First-principles data

- aqueous [Sc(OH)4(H2O)2]⁻, distorted octahedral, singlet: ωB97M-V/SMD//B3LYP-D4 with no outer waters intrinsic atomic orbital partial charge on scandium 1.31 e, average net charge per OH⁻ ligand from IAO population analysis -0.60 e, mean net charge per inner-sphere water molecule in the intrinsic atomic orbital basis 0.05 e, most positive IAO partial charge among the hydrogen atoms 0.416 e
- aqueous [ScF3(H2O)3], octahedral, singlet: ωB97M-V/SMD//B3LYP-D4 with no outer waters intrinsic atomic orbital partial charge on scandium 1.46 e, average IAO charge per F ligand -0.64 e, mean net charge per inner-sphere water molecule in the intrinsic atomic orbital basis 0.15 e, most positive IAO partial charge among the hydrogen atoms 0.436 e